Computed values

PBEsol gives the manganese sulfide MnS (space group R3̄m) (cell parameters taken from MnSe) a net magnetic moment μ of 0.00 μB/atom.
AM05 gives CrPt₂Cd intermetallic (space group P4/mmm) (+2.4% strain applied along the [110] axis) a net magnetic moment μ of 0.00 μB/atom.
HSE06 predicts that Pt₂ReSSe₅ (space group P3m1) has a net magnetic moment μ of 0.32 μB/atom.
HSE06 gives Al₂CoSO₈ (space group Cmmm) (under biaxial strain of -1.6% in the (001) plane) a net magnetic moment μ of 0.08 μB/atom.